Simulation summary

Al at the fcc Rh Σ5 (210)[001] symmetric tilt GB, solute on the Rh site 3.6 Å away from the interface plane, boundary area of 0.81 nm² per solute atom by r²SCAN (remark: this method missed its lab check) -> segregation energy from substitutional solution in bulk rhodium (negative when the solute is bound) -0.03 eV